rev-vdW-DF2 predicts that TiSSe in No. 156 has a near-Fermi-level density of states (DOS, window half-width ≈ 0.2 eV) of 0.222 states/eV per atom and an average v_F of 3.479 10⁵ m/s. rVV10 predicts that Hf3MoN4 in No. 44 (on the lattice of Hf3ZrN4) has a near-Fermi-level density of states (DOS, window half-width ≈ 0.2 eV) of 0.452 states/eV per atom. WC predicts that PtCu4 in No. 166 (+1.5% biaxial strain in the (0001) plane) has a near-Fermi-level density of states (DOS, window half-width ≈ 0.2 eV) of 0.337 states/eV per atom and a mean in-plane stress σ_∥ (positive = tensile) of 5.027 GPa. r2SCAN meta-GGA predicts that TaNbTi2Si4 in Pmmm (at 2.5 GPa) has a near-Fermi-level density of states (DOS, window half-width ≈ 0.2 eV) of 0.482 states/eV per atom. LAK gives HfVN2 in No. 123 (remark: doubtful) a near-Fermi-level density of states (DOS, window half-width ≈ 0.2 eV) of 0.767 states/eV per atom and an average v_F of 4.107 10⁵ m/s. DFT-LDA predicts that WReSe2Te2 in No. 156 has a near-Fermi-level density of states (DOS, window half-width ≈ 0.2 eV) of 0.590 states/eV per atom. DFT-LDA gives rock-salt InP in Fm-3m a near-Fermi-level density of states (DOS, window half-width ≈ 0.2 eV) of 0.511 states/eV per atom, an average v_F of 7.842 10⁵ m/s, a G_VRH of 43.01 GPa, a Young's modulus (Voigt–Reuss–Hill average) of 111.5 GPa and an energy difference ΔE with respect to the zincblende phase of 178.5 meV atom⁻¹. Experiment gives InP (zincblende, F-43m) a shear modulus of 36.5 GPa (isotropic polycrystal average) and a Young's modulus of 93.8 GPa (isotropic polycrystal average). DFT (PBE) predicts that Zr4CdAlC2 in No. 187 has a near-Fermi-level density of states (DOS, window half-width ≈ 0.2 eV) of 0.584 states/eV per atom. LAK gives SnPtTe4 in No. 10 (+2.4% uniaxial strain along [010]) a near-Fermi-level density of states (DOS, window half-width ≈ 0.2 eV) of 0.318 states/eV per atom. rev-vdW-DF2 gives NbNiSi in No. 216 a near-Fermi-level density of states (DOS, window half-width ≈ 0.2 eV) of 0.926 states/eV per atom and an average v_F of 3.130 10⁵ m/s. DFT (PBE) gives Pb4C3Ge in No. 215 (+1.5% uniaxial strain along [110], other dimensions held) a near-Fermi-level density of states (DOS, window half-width ≈ 0.2 eV) of 0.212 states/eV per atom, a strain energy per atom of 1.570 meV atom⁻¹ and a σ_uniaxial (tensile > 0) of 1.638 GPa. DFT (PBEsol) gives BaSi2 (barium silicide) in No. 191 a near-Fermi-level density of states (DOS, window half-width ≈ 0.2 eV) of 0.580 states/eV per atom. rev-vdW-DF2 predicts that ScBN2 in Pmmn has a near-Fermi-level density of states (DOS, window half-width ≈ 0.2 eV) of 0.163 states/eV per atom. DFT (PBEsol) predicts that AuAsO2 in No. 166 (on the lattice of AuSbO2) (remark: doubtful) has a near-Fermi-level density of states (DOS, window half-width ≈ 0.2 eV) of 0.072 states/eV per atom. r2SCAN meta-GGA gives Sr2ZrNbO6 in No. 123 (at 9 GPa) a near-Fermi-level density of states (DOS, window half-width ≈ 0.2 eV) of 0.199 states/eV per atom. DFT (PBEsol) gives Ag3Sn in No. 225 a near-Fermi-level density of states (DOS, window half-width ≈ 0.2 eV) of 0.222 states/eV per atom and an average v_F of 11.53 10⁵ m/s. TPSS gives ordered Ta0.25Nb0.75C in No. 47 (+3% uniaxial strain along [001]) a near-Fermi-level density of states (DOS, window half-width ≈ 0.2 eV) of 0.345 states/eV per atom. revTPSS gives Na4Au2CSe in No. 38 (remark: doubtful) a near-Fermi-level density of states (DOS, window half-width ≈ 0.2 eV) of 0.043 states/eV per atom. vdW-DF-C09 gives AgNbP2 in No. 166 a near-Fermi-level density of states (DOS, window half-width ≈ 0.2 eV) of 0.366 states/eV per atom and an average v_F of 3.593 10⁵ m/s. r²SCAN+D3(BJ) predicts that ZrSe2 (zirconium(IV) selenide) in No. 225 (remark: doubtful) has a near-Fermi-level density of states (DOS, window half-width ≈ 0.2 eV) of 0.279 states/eV per atom. r2SCAN meta-GGA predicts that rock-salt niobium(IV) carbide in No. 225 has a near-Fermi-level density of states (DOS, window half-width ≈ 0.2 eV) of 0.345 states/eV per atom and an average v_F of 8.576 10⁵ m/s. PBEsol+D3 gives simple cubic elemental bismuth in No. 221 a near-Fermi-level density of states (DOS, window half-width ≈ 0.2 eV) of 0.559 states/eV per atom and an average v_F of 16.66 10⁵ m/s. r2SCAN meta-GGA gives GaSb in R-3m a near-Fermi-level density of states (DOS, window half-width ≈ 0.2 eV) of 0.481 states/eV per atom and an average v_F of 13.59 10⁵ m/s. DFT (PBEsol) gives orthorhombic nickel monogermanide in No. 62 a near-Fermi-level density of states (DOS, window half-width ≈ 0.2 eV) of 0.298 states/eV per atom.